- PbCdH₄ (No. 123): PET-MAD-S 1.6 (machine-learned potential) (remark: without LO-TO splitting) highest optical phonon frequency at Γ 1043 cm-1
- MgZn₂O₃ (No. 156), at p = 4 GPa: DFT-PBE cell volume per atom 11.9 Å^3/atom
- InGa₂As₂Sb (No. 119): DFT-PBEsol cell volume per atom 26.5 Å^3/atom
- YGaAl2N4 (Cm): DFT (LDA) E_form -1.56 eV atom⁻¹